C14 Laves phase Co₂Nb, Hf at the Nb position, 1 out of 12 by BEEF-vdW (remark: doubtful: it includes the strain energy of another functional's geometry) => energy of substitution -0.66 eV
monoclinic NiHf₄Ge₄ in C2/m, no. 12, vanadium at the Hf position (14-fold site), 1 out of 12 by optB88-vdW (remark: doubtful: it includes the strain energy of another functional's geometry) => energy of substitution 1.60 eV
tetragonal Al₄CoRu₃ in P4/mmm, no. 123, Ga at the Co position, 1 out of 4 by DFT-LDA (remark: doubtful: it includes the strain energy of another functional's geometry) => energy of substitution 0.82 eV
Yb3Cu4Si4 in C2/m, As substituting for Si (6-fold site), 1 in 12 by N12 => energy of substitution -0.68 eV
AgBC4N4 in P-43m, Y substituting for Ag, 1 in 4 by HSE06 hybrid DFT (remark: doubtful: it includes the strain energy of another functional's geometry) => energy of substitution -1.38 eV
β1-Cu3Al in Fm-3m, Hf substituting for Al, 1 in 8 by MS-PBEl (remark: doubtful: it includes the strain energy of another functional's geometry) => energy of substitution 1.06 eV
monoclinic AlNaPO₄F in C2/c, no. 15, Si at the P position, 1 out of 4 by HSE06 hybrid DFT => energy of substitution 1.90 eV
tetragonal Sn₇Ru₅ in I4mm, no. 107, Si at the Sn position (site 3 of 3), 1 out of 21 by PET-OMAD-S (machine-learned potential) => energy of substitution -0.14 eV
orthorhombic potassium difluorophosphate in Pnma, no. 62, Ge at the P position, 1 out of 4 by PBEsol+D3(BJ) (remark: doubtful: it includes the strain energy of another functional's geometry) => energy of substitution 4.72 eV
CuAu-ordered copper indium sulfide, Pd at the In position, 1 out of 8 by DFT-LDA (remark: doubtful: it includes the strain energy of another functional's geometry) => energy of substitution 1.79 eV
hexagonal WCa₃N₃ in P6₃/m, no. 176, O at the N position, 1 out of 12 by GGA-PBEsol => energy of substitution -2.21 eV
Ba4PdCuZn2 in P-6m2, Mg substituting for Zn (next to 3 Pd), 1 in 8 by r²SCAN+rVV10 => energy of substitution 0.48 eV
FeB-type zirconium monogermanide, Hf at the Zr position, 1 out of 16 by GGA-PBEsol => energy of substitution 0.36 eV
monoclinic Sn₃VS₆Se₂ in P2/m, no. 10, Ga at the Sn position (site 2 of 3), 1 out of 6 by r²SCAN+D3(BJ) => energy of substitution 0.33 eV
PtCu6 in R-3m, Ag substituting for Pt, 1 in 4 by HSE06 hybrid DFT => energy of substitution 0.99 eV
Sr5Ag2In in Fmmm, Na substituting for Sr (9-fold site), 1 in 20 by r²SCAN+SOC (remark: doubtful: it includes the strain energy of another functional's geometry) => energy of substitution 0.47 eV
monoclinic ZnAgRbSe₂ in C2/m, no. 12, Pb at the Ag position, 1 out of 6 by r2SCAN meta-GGA => energy of substitution 0.85 eV
tetragonal CoMoTi₂ in P4/mmm, no. 123, Mn at the Co position, 1 out of 8 by MACE-MPA-0 (machine-learned potential) => energy of substitution 0.44 eV
monoclinic Sn₃Mn₂O₈ in C2/m, no. 12, N at the O position (next to 3 Sn), 1 out of 16 by HSE06 hybrid DFT (remark: doubtful: it includes the strain energy of another functional's geometry) => energy of substitution 4.62 eV
orthorhombic Cd₅Rb₂As₄ in Cmcm, no. 63, In at the Cd position (site 3 of 3), 1 out of 20 by r²SCAN+D3(BJ) => energy of substitution 0.42 eV
rhombohedral PtLa₈As₃Te₄ in R3̄m, no. 166, Se at the Te position (site 1 of 2), 1 out of 8 by PET-OMAD-S (machine-learned potential) => energy of substitution -0.63 eV
tetragonal perovskite SRO in I4/mcm, no. 140, Hf at the Ru position, 1 out of 8 by GGA-PBEsol => energy of substitution -7.69 eV
Ba2SrRuO6 in R-3, F substituting for O, 1 in 18 by GGA-PBEsol (remark: not the ground state) => energy of substitution -2.16 eV
monoclinic VTiSrO₅ in C2/c, no. 15, La at the Sr position, 1 out of 4 by HSE06 hybrid DFT (remark: doubtful: it includes the strain energy of another functional's geometry) => energy of substitution -0.80 eV